Calculated properties

compound  symmetry  method  crystal density [g/cm³]  cohesive energy per atom [eV atom⁻¹]
GaZnON  #26  r²SCAN  5.89  4.10